Simulation summary

baddeleyite-type hafnium oxide, H(i)-Sr(Hf) associate, net magnetization 0 μB (q = +1), 1 μB (q = 0)
functional: HSE06
remark: one charge is never the lowest (negative U); the host also self-traps holes; from an extrapolated curve; such barriers missed their lab check, and real ones can be far lower
classical barrier to hole trapping by the defect in charge state 0, from configuration-coordinate curves: 0.40 eV
Marcus hole-capture barrier, q = 0: 0.48 eV

4H-silicon carbide (P63mc, #186), Ir(Si) defect, at the h site of Si, total magnetic moment 2 μ_B for q = -1 and 3 μ_B for q = -2
functional: HISS
remark: such barriers missed their lab check, and real ones can be far lower
ΔEb for electron capture, q = -1 (classical, from potential energy curves along the configuration coordinate): 0.06 eV
non-radiative electron-capture barrier by Marcus theory, starting from charge state -1: 0.06 eV

β-silicon nitride (P63/m, #176), Pd(Si) defect, net magnetization 2 μB (q = 0), 3 μB (q = -1)
functional: DD-r2SCAN
remark: the spin is unsure; such barriers missed their lab check, and real ones can be far lower
classical barrier to hole trapping by the defect in charge state -1, from configuration-coordinate curves: 0.71 eV
Marcus hole-capture barrier, q = -1: 0.35 eV

α-quartz silica (P3221, #154), F(O) defect, net magnetization 0 μB (q = +1), 1 μB (q = 0)
functional: HISS
remark: one charge is never the lowest (negative U); one vibration describes it poorly; from an extrapolated curve; such barriers missed their lab check, and real ones can be far lower
ΔEb for electron capture, q = +1 (classical, from potential energy curves along the configuration coordinate): 0.33 eV
non-radiative electron-capture barrier by Marcus theory, starting from charge state +1: 0.08 eV
Marcus hole-capture barrier, q = 0: 0.40 eV